Simulation summary

[r2SCAN meta-GGA] GeSiC (Imm2), -3% uniaxial strain parallel to [100]: lowest optical-branch frequency at the BZ center (negative for an imaginary mode) = 131.6 cm-1